First-principles data

compound; space group; system; functional; remark; result
gas-phase dissociative ionization e⁻ + ZrCp(NMe2)3 → ZrCp(NMe2)2 + NMe2⁺ + 2 e⁻; -; -; PBE0-D3(BJ)//ωB97X-D3(BJ); "not checked against measurements; a ground state's spin is unsure; the ion is taken intact, though it has a lower isomer"; thermochemical threshold energy at 0 K 12.09 eV
In-Ga-Zn oxide (amorphous, 5:1:3 metal atomic ratio); -; "O atom (bonded to 2 In and 2 Zn; 3.32 Å from the defect) at an O vacancy (charge +2; the missing O was bonded to 2 In and 1 Zn; nearest metals Zn at 2.0 Å, In at 2.4 Å, In at 2.5 Å, In at 3.4 Å and In at 3.5 Å)"; r2SCAN; "such values missed their lab check; a learned potential made the glass"; "quadrupole coupling C_Q of ¹⁷O -2.33 MHz; field-gradient asymmetry η 0.62"
scission by HF(aq) with CH3COOH(aq) of the Si–N bond in the Si(OH)3-N(SiH3)2 cluster model of SiN_x; -; associative mechanism, 3 additional explicit waters, preformed etchant complex at 1 mol/L; B3LYP-D4/C-PCM; "this method missed its lab check; ωB97M-V's Si-N barriers are far below those from measured etch rates"; Gibbs energy rise at 25 °C (between the two points that set ωB97M-V's barrier) 74.7 kJ/mol
amorphous-phase InGaZnO4; -; "O atom (bonded to 1 In, 2 Ga and 1 Zn; 3.63 Å from the defect) at an O vacancy (charge 0; the missing O was bonded to 1 In, 1 Ga and 2 Zn; nearest metals Ga at 1.8 Å, In at 2.3 Å, Zn at 2.5 Å, Zn at 2.5 Å and Zn at 3.2 Å)"; r2SCAN; "such values missed their lab check; a learned potential made the glass"; "quadrupole coupling C_Q of ¹⁷O -1.21 MHz; field-gradient asymmetry η 0.17"
In2O3 (Ia-3) with Zr on 6.25% of the In sites (1.9×10²¹ cm⁻³); -; periodic array of neutral dopants, site beside 6 O, at the undoped r2SCAN lattice, site symmetry 2, no spin-orbit coupling; HSE06 on r2SCAN geometries; "this method missed its lab check; another form is close in energy, and other methods may prefer it"; "rise of the absorption edge (undoped host with as many electrons in rigid bands) 1.735 eV; optical effective mass (undoped host with as many electrons in rigid bands) 0.440 m_e; unscreened plasma energy (undoped host with as many electrons in rigid bands) 2.45 eV"
elementary step AlF2* + * → AlF* + F* on Mo(321); -; -; r2SCAN+rVV10//rev-vdW-DF2; the same calculation in rev-vdW-DF2 missed its lab check; activation barrier from the adsorbed reactant 0.09 eV
NbF* + * → Nb* + F* on Si-terminated NbSi2(10-12), with * a surface site; -; -; harmonic transition-state theory on RPBE//rev-vdW-DF2; "the surface itself rearranges; the saddle has no imaginary mode on a rigid slab; an earlier saddle may be higher"; log10 of the backward rate constant in s⁻¹ (300 °C, per site at unit coverages) 13.1
gas-phase dissociative electron attachment e⁻ + Ru(OMe)2 → Ru(OMe)⁻ + OCH3; -; -; ωB97M-V//ωB97X-D3(BJ); "not checked against measurements; a ground state's spin is unsure"; thermochemical threshold energy at 0 K 2.48 eV
BN; F-43m; N_{B} defect, most stable geometry for each charge state; r2SCAN; not checked against measurements; isotropic principal value of the elastic dipole (positive if it expands the crystal) (charge +2, Fermi level at the valence band top) 0.7 eV
the reaction AlHI* → AlI* + H* on Al-terminated Al3Ti(110); -; -; rev-vdW-DF2; this method puts whole depositions too far uphill; reaction energy (each species adsorbed separately) 0.06 eV
(2×1)-reconstructed Ge(100) carrying one Cl on every dimer atom; -; "etch step (*Ge)GeCl3 → *GeCl + GeCl2(g) (GeCl2 leaving; once the site has reacted with 2 Cl2), 1.28 nm² surface cell"; r2SCAN+rVV10; includes the strain of a crowded layer; "Ge-Cl distance at the transition state (a bond that the reaction forms) 2.49 Å; Ge-Cl distance at the transition state (a bond that the reaction breaks) 2.79 Å; Ge-Ge distance at the transition state (a bond that the reaction breaks) 2.56 Å; lower bound on the transition state's imaginary frequency 63 cm-1"
solid HfF4; C2/c; etch reaction HfF4(s) + Hacac(g) → HfF3(acac)(g) + HF(g); r2SCAN+rVV10; -; overall reaction energy per atom removed 2.43 eV